{"compound": "cubic Y2O3", "space_group": "Ia-3", "system": "Ca on Y's site, charge 0, spin 1/2, on the Y site with 6 O at a mean 2.28 Å, about C1 symmetry, nucleus: Y with 6 O at 2.17 to 2.53 Å, 2.53 Å from the atom with the most spin", "method": "r2SCAN on HSE06 geometries", "remark": "a lower, rearranged state exists; the isotropic part lacks core polarization", "isotropic hyperfine constant a of yttrium-89 [MHz]": 7.67, "anisotropic ⁸⁹Y hyperfine parameter b (A∥ = a + 2b) [MHz]": -1.83}